HSE06 gives the (001) HfB12 surface [Fm-3m, cubic] (7.3 Å thick) (remark: doubtful: it includes the strain energy of another functional's geometry) a surface energy of 4.23 J/m². HSE06 gives the (110) CrRh2Te4 surface [C2/m, monoclinic] (3.8 Å thick) (remark: doubtful: it includes the strain energy of another functional's geometry) a surface energy of 0.57 J/m². PBEsol predicts that the (001) PtCuZn3 surface [C2/c, monoclinic] (4.3 Å thick) has a surface energy of 1.21 J/m². HSE06 gives the (110) HfVAu4 surface [P4/mmm, tetragonal] (9.8 Å thick) (remark: doubtful: it includes the strain energy of another functional's geometry) a surface energy of 1.19 J/m². PBEsol gives the (10-10) Ba6NiCu surface [P-31c, trigonal] (13.2 Å thick) a surface energy of 0.40 J/m². HSE06 gives the (010) surface of Ga [Cmcm] (4.0 Å film) (remark: doubtful: it includes the strain energy of another functional's geometry) a surface energy of 0.73 J/m². In experiments on Ga (Cmce), the mean surface energy is 0.767 J/m² (283 to 293 K). PBEsol predicts that the (010) RbAu2PSe4 surface [I222, orthorhombic] (12.0 Å thick) has a surface energy of 0.11 J/m². mBEEF gives the (100) CaZn2GaSi surface [I-4m2, tetragonal] (8.0 Å thick) (remark: doubtful: it includes the strain energy of another functional's geometry) a surface energy of 0.79 J/m². PBEsol gives the (11-20) BaMoF6 surface [R-3m, rhombohedral] (11.2 Å thick) a surface energy of 0.13 J/m². optPBE-vdW gives the (100) orthorhombic LaTiO3 surface [Pnma, orthorhombic] (8.4 Å thick) (remark: doubtful: it includes the strain energy of another functional's geometry) a surface energy of 1.31 J/m². r2SCAN+rVV10 gives the (001) WCr surface [P4/nmm, tetragonal] (6.0 Å thick) (remark: doubtful: it includes the strain energy of another functional's geometry) a surface energy of 4.32 J/m². PBEsol gives the (010) surface of YbF3 [Pnma] (10.1 Å film) a surface energy of 0.46 J/m². PBEsol predicts that the (11-20) CoWP2 surface [P6_3/mmc, hexagonal] (6.5 Å thick) has a surface energy of 2.54 J/m². optPBE-vdW predicts that the (110) surface of Co2ZnSi [P4/mmm] (11.4 Å film) (remark: doubtful: it includes the strain energy of another functional's geometry) has a surface energy of 1.77 J/m². r2SCAN+SOC gives the (110) surface of Hf4RhCu [P4/mmm] (9.0 Å film) (remark: doubtful: it includes the strain energy of another functional's geometry) a surface energy of 1.97 J/m². HSE06 predicts that the (110) Hf2TaAu surface [P4/mmm, tetragonal] (11.8 Å thick) (remark: doubtful: it includes the strain energy of another functional's geometry) has a surface energy of 1.96 J/m². r2SCAN gives the (101) La5In3 surface [I4/mcm, tetragonal] (8.3 Å thick) a surface energy of 0.84 J/m². MS-B86bl gives the (001) surface of Sc3Se2S [Immm] (17.1 Å film) (remark: doubtful: it includes the strain energy of another functional's geometry) a surface energy of 0.59 J/m². PET-OMat-S (machine-learned potential) predicts that the (101) Zr3Mn2Zn surface [P4/mmm, tetragonal] (6.0 Å thick) has a surface energy of 1.72 J/m². HSE12 gives the (100) MgPt5Al2 surface [I4/mmm, tetragonal] (4.0 Å thick) (remark: doubtful: it includes the strain energy of another functional's geometry) a surface energy of 1.73 J/m². LDA predicts that the (110) TaPd surface [P4/mmm, tetragonal] (9.8 Å thick) (remark: doubtful: it includes the strain energy of another functional's geometry) has a surface energy of 2.75 J/m². OFR2 gives the (100) AuCu2Zn surface [I-4m2, tetragonal] (9.4 Å thick) (remark: doubtful: it includes the strain energy of another functional's geometry) a surface energy of 1.41 J/m². LDA predicts that the (101) MgZrAg surface [P4/nmm, tetragonal] (12.6 Å thick) (remark: doubtful: it includes the strain energy of another functional's geometry) has a surface energy of 1.54 J/m². PET-OMat-S (machine-learned potential) gives the (110) Y3Co2Zn surface [P4/mmm, tetragonal] (4.7 Å thick) a surface energy of 0.92 J/m². PET-MAD-S 1.6 (machine-learned potential) gives the (110) Sc5Sb4S surface [I4/mmm, tetragonal] (11.4 Å thick) a surface energy of 0.46 J/m². EAM (force field) gives the (110) surface of Ta2W3 [P4/mmm] (9.0 Å film) a surface energy of 2.27 J/m². PBEsol gives the (101) NbNi4Al5 surface [P4/mmm, tetragonal] (8.4 Å thick) a surface energy of 2.46 J/m². r2SCAN predicts that the (100) D022 NbAl3 surface (7.6 Å thick) has a surface energy of 2.20 J/m². PBEsol gives the (110) surface of InSn2Sb [I-42d] (9.3 Å film) a surface energy of 0.54 J/m². r2SCAN+D3(BJ)-ATM predicts that the (110) Mg3Y2 surface [P4/mmm, tetragonal] (10.5 Å thick) (remark: doubtful: it includes the strain energy of another functional's geometry) has a surface energy of 1.06 J/m². WC gives the (11-20) InAl4P3Sb2 surface [R3m, rhombohedral] (8.2 Å thick) (remark: doubtful: it includes the strain energy of another functional's geometry) a surface energy of 0.66 J/m². BEEF-vdW predicts that the (10-10) Hf3Rh2PdAl3 surface [P-62m, hexagonal] (18.5 Å thick) (remark: doubtful: it includes the strain energy of another functional's geometry) has a surface energy of 2.15 J/m².